Crystal; Symmetry; System; Functional; a [Å]; b-axis lattice constant [Å]; Unit cell dimension c [Å]; Volumetric mass density [g/cm³]; Mean nearest-neighbour distance [Å]; Distance from molybdenum to the closest atom in its first coordination shell [Å]
B₄CrMo₂Ti; Amm2; -2% equibiaxial strain in (100); DFT (PBE); 6.147; 3.056; 8.165; 7.253; 2.041; 2.270